Simulation summary

According to WC, RuGe₂ [Pnnm] (using the PtGe₂ cell parameters) has a density of states within about 0.2 eV of the Fermi energy of 0.159 states/eV per atom. According to PBEsol, Ca₂CuO₃ [Immm] (+1.5% [001] uniaxial strain) has a density of states within about 0.2 eV of the Fermi energy of 0.121 states/eV per atom, a ΔE vs. the undeformed cell of 1.752 meV per atom and a uniaxial stress (tension positive) of 3.052 GPa. According to HSE06, PdSn [P2₁3] has a density of states within about 0.2 eV of the Fermi energy of 0.205 states/eV per atom. At the LDA level, InGeGaTe3 [I4mm] (+1% biaxial strain in the (100) plane) (remark: doubtful: the average over energy may be far from the value at the Fermi level itself, and can even change the other way) shows a density of states within about 0.2 eV of the Fermi energy of 0.349 states/eV per atom. At the HSE06 level, Sc₃NiCu₂ [Cmmm] ((001) in-plane biaxial strain of -3%) shows a density of states within about 0.2 eV of the Fermi energy of 0.536 states/eV per atom and a mean biaxial stress (tension positive) of -4.746 GPa. At the r2SCAN level, Hg₂Pb₂AsP₂Sb [C2] (using the Cd₂Pb₂AsP₂Sb cell parameters) shows a density of states within about 0.2 eV of the Fermi energy of 0.091 states/eV per atom. At the r2SCAN+SOC level, La₅ScIn₂N₂ [I4/mmm] shows a density of states within about 0.2 eV of the Fermi energy of 0.503 states/eV per atom. According to r2SCAN+SOC, Ta₃VRh₄ [I4/mmm] has a density of states within about 0.2 eV of the Fermi energy of 0.846 states/eV per atom. At the HSE06 level, PbWO₃ [Pm-3m] shows a density of states within about 0.2 eV of the Fermi energy of 0.342 states/eV per atom. According to PBEsol, Ag₂In [R3m] has a density of states within about 0.2 eV of the Fermi energy of 0.321 states/eV per atom, an orientationally averaged unscreened plasma frequency of 7.944 eV, an ab-plane unscreened plasma frequency of 7.859 eV, an intraband plasma energy for polarisation parallel to the c axis of 8.109 eV, a direction-averaged resistivity scaling figure of merit (ρ_0λ) of 9.797 10⁻¹⁶ Ω m² and a product of resistivity and electron mean free path in the ab plane of 9.524 10⁻¹⁶ Ω m². According to HISS, TiTaAgAl [Pmmm] (using the TiTaRuAl cell parameters) has a density of states within about 0.2 eV of the Fermi energy of 0.691 states/eV per atom and an average band velocity magnitude at E_F of 5.163 10⁵ m/s. At the HSE06 level, Ti2MoGa2 [C2/m] (remark: doubtful: it relaxed to a cell whose proportions differ from the given one's by over 8%) shows a density of states within about 0.2 eV of the Fermi energy of 0.304 states/eV per atom, an isotropic shear modulus μ (Hill approximation) of 69.86 GPa, a Hill-averaged Young's modulus of 180.7 GPa, a Poisson's ratio (Voigt–Reuss–Hill average) of 0.293, a longitudinal acoustic velocity (polycrystalline average) of 5.825 km/s and an isotropic aggregate V_S of 3.151 km/s. At the OFR2 level, HfTiSn [I4mm] shows a density of states within about 0.2 eV of the Fermi energy of 0.782 states/eV per atom and an average band velocity magnitude at E_F of 2.264 10⁵ m/s. At the r2SCAN+D3(BJ) level, Zr₃S₅Te [P3m1] (at 6 GPa) shows a density of states within about 0.2 eV of the Fermi energy of 0.200 states/eV per atom. According to HSE06, BaLaAl₂O₆ [Fm-3m] has a density of states within about 0.2 eV of the Fermi energy of 0.691 states/eV per atom. At the HSE06 level, TiZn₅Sb [P4/mmm] shows a density of states within about 0.2 eV of the Fermi energy of 0.442 states/eV per atom. At the optPBE-vdW level, BaLaPt₂Bi₂ [P-3m1] (using the BaLaNi₂Bi₂ cell parameters) shows a density of states within about 0.2 eV of the Fermi energy of 0.394 states/eV per atom. According to r2SCAN+rVV10, Mg4LaZn [P4/mmm] (remark: doubtful) has a density of states within about 0.2 eV of the Fermi energy of 0.408 states/eV per atom. According to r2SCAN, MgZrIrRh [F-43m] (using the MgTiIrRh cell parameters) has a density of states within about 0.2 eV of the Fermi energy of 0.172 states/eV per atom, an average band velocity magnitude at E_F of 5.244 10⁵ m/s, an orientationally averaged unscreened plasma frequency of 2.989 eV and a direction-averaged resistivity scaling figure of merit (ρ_0λ) of 35.41 10⁻¹⁶ Ω m². At the PBEsol+SOC level, Y₂Co₂RhSn [C2/m] shows a density of states within about 0.2 eV of the Fermi energy of 0.969 states/eV per atom, a largest on-site spin moment of 0.351 Bohr magnetons and a max. abs. orbital moment on a single atom of 0.041 Bohr magnetons. At the OFR2 level, La₃SnO [Pm-3m] ((001) in-plane biaxial strain of +0.8%) shows a density of states within about 0.2 eV of the Fermi energy of 0.962 states/eV per atom, a ΔE vs. the undeformed cell of 1.525 meV per atom and a mean biaxial stress (tension positive) of 1.272 GPa. According to WC, ZrFe4Pd [F-43m] has a density of states within about 0.2 eV of the Fermi energy of 0.928 states/eV per atom, a spin polarization near E_F of -23.65 % and a largest on-site spin moment of 2.072 Bohr magnetons. At the PBEsol level, Cu₂C [Fm-3m] shows a density of states within about 0.2 eV of the Fermi energy of 0.497 states/eV per atom, an average band velocity magnitude at E_F of 6.740 10⁵ m/s, an isotropic shear modulus μ (Hill approximation) of 74.41 GPa, a Hill-averaged Young's modulus of 199.2 GPa, an elastic constant C11 of 376.5 GPa and an elastic constant C12 of 120.7 GPa. According to optB86b-vdW, Ca₂IrInN [P4/mmm] has a density of states within about 0.2 eV of the Fermi energy of 0.498 states/eV per atom.